First-principles data

When Al$_4$TiGeO$_{10}$ (Amm2, #38) is calculated with hybrid DFT (HSE06), the E$_{form}$ is -2.86 eV/atom.
We ran DFT (r2SCAN) on LuAuF6 (R-3) (remark: doubtful: it relaxed to a cell whose proportions differ from the given one's by over 8%) and found that its E$_{form}$ is -2.53 eV/atom.
We ran rVV10 on WZr$_3$Se$_4$Te$_4$ (P3m1, #156) and found that its E$_{form}$ is -0.66 eV/atom.
When IrPdO4 (Cmmm) is calculated with AM05 (remark: doubtful: it includes the strain energy of another functional's geometry), the E$_{form}$ is -0.54 eV/atom.
We ran MS-B86bl on CaPd$_3$Au$_2$ (P6/mmm, #191) and found that its E$_{form}$ is -0.47 eV/atom.
When MgB2SiO6 (R-3) is calculated with DFT (PBEsol), the E$_{form}$ is -2.68 eV/atom.
We ran r2SCAN+D3(BJ) on KNaCdS$_2$ (I$\bar{4}$m2, #119) and found that its E$_{form}$ is -1.15 eV/atom.
When AgCdVSO$_3$ (P1, #1) is calculated with DFT (PBEsol), the E$_{form}$ is -1.29 eV/atom.
When Y$_2$ZrP$_3$ (I4/mmm, #139) is calculated with DFT (r2SCAN), the E$_{form}$ is -1.74 eV/atom.
We ran MACE-MPA-0 (machine-learned potential) on MnCoPtAl (F$\bar{4}$3m, #216) and found that its E$_{form}$ is -0.54 eV/atom.
We ran rev-vdW-DF2 on Cs$_2$NaInBr$_4$ (P2/m, #10) (remark: doubtful: it includes the strain energy of another functional's geometry) and found that its E$_{form}$ is -1.71 eV/atom.
When Hf$_2$ZrTi$_3$Al$_6$ (C2/m, #12) is calculated with PET-OMat-S (machine-learned potential), the E$_{form}$ is -0.39 eV/atom.
When Rh8PdPt (P4/m) is calculated with DFT (PBEsol), the E$_{form}$ is 0.02 eV/atom.
We ran DFT (PBEsol) on Pb$_6$HgSTe$_6$ (R3m, #160) and found that its E$_{form}$ is -0.33 eV/atom.
When LiMg$_2$Hf$_3$Ir$_6$ (Immm, #71) is calculated with r2SCAN+rVV10, the E$_{form}$ is -0.82 eV/atom.
When SrSnSb$_2$O$_8$ (C2/m, #12) is calculated with WC (remark: doubtful: it includes the strain energy of another functional's geometry), the E$_{form}$ is -1.65 eV/atom.